Simulation summary

[DFT-HSE06] baddeleyite-type HfO2, Mo substitutional on Hf, charge 0, spin 1, about C1 symmetry, nucleus: O with 2 Hf at 2.04 to 2.11 Å and 1 Mo at 2.05 Å, 2.05 Å from the atom with the most spin: oxygen-17 hyperfine interaction tensor eigenvalue closest to zero = 2.37 MHz, principal component of A(¹⁷O) with the second-largest magnitude = -5.05 MHz, largest-magnitude principal value of the ¹⁷O hyperfine tensor = 7.32 MHz, core-polarization contribution to the ¹⁷O isotropic hyperfine coupling constant = 2.90 MHz
[DFT-HSE06] alpha-Al2O3, La substitutional on Al, charge +1, spin 1/2, about C1 symmetry, nucleus: O with 4 Al at 1.86 to 1.98 Å, 2.59 Å from the atom with the most spin: oxygen-17 hyperfine interaction tensor eigenvalue closest to zero = 1.36 MHz, principal component of A(¹⁷O) with the second-largest magnitude = 1.39 MHz, largest-magnitude principal value of the ¹⁷O hyperfine tensor = -11.8 MHz, core-polarization contribution to the ¹⁷O isotropic hyperfine coupling constant = 3.45 MHz
[DFT-HSE06] α-quartz SiO2 [P3221], interstitial Li, charge 0, spin 1/2, about C1 symmetry, nucleus: O with 2 Si at 1.60 to 1.65 Å, 1.65 Å from the atom with the most spin (remark: this charge is never the stable one; its structure isn't quite that of the measured centre): oxygen-17 hyperfine interaction tensor eigenvalue closest to zero = -67.2 MHz, principal component of A(¹⁷O) with the second-largest magnitude = -67.6 MHz, largest-magnitude principal value of the ¹⁷O hyperfine tensor = -77.3 MHz, core-polarization contribution to the ¹⁷O isotropic hyperfine coupling constant = 1.07 MHz
[DFT-HSE06] ZnGaInO4 [P2/m], Se substitutional on O, Ga and Zn ordered in rows, charge +1, spin 1/2, on the O site with 2 Ga and 2 Zn at a mean 2.03 Å, about Cs symmetry, nucleus: O with 1 Ga at 1.86 Å and 2 Zn at 1.97 to 1.99 Å, 2.83 Å from the atom with the most spin, mean of 2 alike (remark: this charge is never the stable one): oxygen-17 hyperfine interaction tensor eigenvalue closest to zero = -21.7 MHz, principal component of A(¹⁷O) with the second-largest magnitude = -21.9 MHz, largest-magnitude principal value of the ¹⁷O hyperfine tensor = -68.2 MHz, core-polarization contribution to the ¹⁷O isotropic hyperfine coupling constant = 12.7 MHz
[DFT-HSE06] monoclinic ZrO2 [P2_1/c], O self-interstitial, charge +1, spin 1/2, about C1 symmetry, nucleus: O with 3 Zr at 2.06 to 2.15 Å and 1 O at 2.32 Å, 2.32 Å from the atom with the most spin (remark: this charge is never the stable one): oxygen-17 hyperfine interaction tensor eigenvalue closest to zero = -5.15 MHz, principal component of A(¹⁷O) with the second-largest magnitude = -5.57 MHz, largest-magnitude principal value of the ¹⁷O hyperfine tensor = -56.3 MHz, core-polarization contribution to the ¹⁷O isotropic hyperfine coupling constant = 14.4 MHz
[DFT-HSE06] ordered Hf0.5Zr0.5O2 [Pc], O vacancy, polar orthorhombic phase, Hf and Zr in alternate (001) planes, charge +1, spin 1/2, on the O site with 1 Hf and 2 Zr at a mean 2.11 Å, about C1 symmetry, nucleus: O with 2 Zr at 2.11 to 2.36 Å and 2 Hf at 2.18 to 2.19 Å, 4.5 Å from the atom with the most spin: oxygen-17 hyperfine interaction tensor eigenvalue closest to zero = -6.41 MHz, principal component of A(¹⁷O) with the second-largest magnitude = -6.59 MHz, largest-magnitude principal value of the ¹⁷O hyperfine tensor = -18.0 MHz, core-polarization contribution to the ¹⁷O isotropic hyperfine coupling constant = 2.48 MHz
[DFT-HSE06] ZnO, N substitutional on O, charge 0, spin 1/2, about Cs symmetry, nucleus: O with 4 Zn at 1.96 to 1.98 Å, 3.27 Å from the atom with the most spin, mean of 2 alike (remark: its structure isn't quite that of the measured centre): oxygen-17 hyperfine interaction tensor eigenvalue closest to zero = -1.18 MHz, principal component of A(¹⁷O) with the second-largest magnitude = 2.17 MHz, largest-magnitude principal value of the ¹⁷O hyperfine tensor = 2.41 MHz, core-polarization contribution to the ¹⁷O isotropic hyperfine coupling constant = 0.64 MHz